WMo (Fd-3m); HSE06 hybrid DFT (remark: doubtful: it includes the strain energy of another functional's geometry); E_f: 0.01 eV atom⁻¹
TaW2N3 (R32); r2SCAN meta-GGA; E_f: -0.56 eV atom⁻¹
BaNiO3 (P63mc); DFT (PBEsol); E_f: -1.78 eV atom⁻¹
CaAgAsO4 (Cmcm); HSE06 hybrid DFT; E_f: -1.74 eV atom⁻¹
CsRbNa2Cd2O4 (Cm); r2SCAN meta-GGA; E_f: -1.29 eV atom⁻¹
Mg7Zn (P-6m2); DFT (PBEsol); E_f: 0.00 eV atom⁻¹
K3La2YTe6 (C2/m); DFT-LDA; E_f: -1.45 eV atom⁻¹
SrSe4 (Cmmm); TM; E_f: -0.74 eV atom⁻¹
Ca4Ir2PdPtZn2 (Cm); HSE06 hybrid DFT; E_f: -0.64 eV atom⁻¹
HfNbSe2Te2 (P-3m1); DFT-LDA; E_f: -0.77 eV atom⁻¹
Pt3Cu (P4/mmm); rev-vdW-DF2; E_f: -0.06 eV atom⁻¹
WMoSi (Pmmn); HSE06 hybrid DFT (remark: doubtful: it includes the strain energy of another functional's geometry); E_f: -0.22 eV atom⁻¹